First-principles data

r²SCAN+rVV10 predicts that single Sn atom on freestanding pristine monolayer 1H-MoS2 (where it lands) has a QTAIM charge of Sn of 0.36 e, a μ_Sn (Hirshfeld) of 1.28 Bohr magnetons, a net magnetic moment (spin) of 2 Bohr magnetons and a shortest Sn–S distance d_min of 2.52 Å.
DD-PBE0 on r²SCAN+rVV10 geometries gives Sc/Ta co-substituted anatase TiO2 with 1 Sc and 1 Ta on the Ti sublattice per 8 f.u. (lowest arrangement found, stress-free, space group P-42m) (remark: not checked against measurements) a calculated band gap of 3.6 eV.
optB88-vdW//rev-vdW-DF2 predicts that the reaction Al(CH2CHCH2)(N(CH3)2)2* → Al(N(CH3)2)2* + CH2CHCH2* on Al/Rh-terminated RhAl(110) (remark: the same calculation in rev-vdW-DF2 missed its lab check) has a forward barrier E_a,fwd, referenced to the adsorbed reactant of 0.82 eV and an energy of the activated complex relative to the reactant in the gas phase of -2.47 eV.
r²SCAN+rVV10 predicts that the reaction Si-C + H2 → Si-H + H-C of one molecule with one Si-C bond in amorphous hydrogenated silicon carbonitride (a-SiCN:H) containing 39 at.% hydrogen (Si36N22C28H54 model) (at one 1.95 Å bond picked for a low transition state, with the attacked Si bonded to 2 N and 2 C, and the leaving C to 1 H and 3 Si at angles of 85°, 108° and 122° to the bond) (remark: this method missed its lab check on reaction energies; the glass is a bond-switching model) has a Gibbs energy of reaction Δ_rG (25 °C, all partial pressures 1 bar) of 0.08 eV, a Gibbs energy of reaction Δ_rG (400 °C, all partial pressures 1 bar) of 0.59 eV and a Gibbs energy of reaction Δ_rG (900 °C, all partial pressures 1 bar) of 1.28 eV.
PBE0-D3(BJ)//ωB97X-D3(BJ) gives the gas-phase dissociation InH3(NMe3) → InH2(NMe3) + H (remark: not checked against measurements) a bond dissociation energy at 0 K of 3.05 eV.
one-shot HSE06 on r²SCAN+rVV10 orbitals and geometries predicts that I41/amd TiO2 (anatase) as a freestanding (001) slab 5 cation layers thick (bare) (remark: not checked against measurements; the k-mesh can miss a band edge) has an average ionization potential of the two surfaces of 7.47 eV.
BEEF-vdW on rescaled rev-vdW-DF2 geometries gives subsurface interstitial H under the Nb(110) surface (1.6 H atoms/nm², most stable site 2.15 to 4.3 Å deep) (remark: the same calculation in rev-vdW-DF2 missed its lab check on pure metals) an absorption energy of H relative to ½ H2(g) (negative = exothermic) of -0.25 eV and an energy with respect to surface-adsorbed H of 0.54 eV.
PBEsol (partly with r²SCAN force constants) + T-matrix and Boltzmann transport predicts that substitutional antimony (Sb_Ge) in germanium-I (charge +1, no free-carrier scattering, 1e20 defects/cm³) (remark: the same calculation in r2SCAN missed its lab check on dopants that give free carriers; the host's gap nearly or wholly closes in this functional) has an avg. phonon-defect relaxation rate 1/τ_def (f = 0.5 THz) of 0.0084 ns⁻¹, an avg. phonon-defect relaxation rate 1/τ_def (f = 1 THz) of 0.21 ns⁻¹, an avg. phonon-defect relaxation rate 1/τ_def (f = 1.5 THz) of 3.9 ns⁻¹, an avg. phonon-defect relaxation rate 1/τ_def (f = 2 THz) of 27 ns⁻¹, an avg. phonon-defect relaxation rate 1/τ_def (f = 3 THz) of 15 ns⁻¹ and an avg. phonon-defect relaxation rate 1/τ_def (f = 4 THz) of 4.3 ns⁻¹.